Calculated properties

- Ca2PbSeSrTe3 in Pm: HSE (remark: doubtful: it includes the strain energy of another functional's geometry) mixing energy relative to SrCa2PbTe4 and SrCa2PbSe4 in the P2/m structure 20.02 meV/atom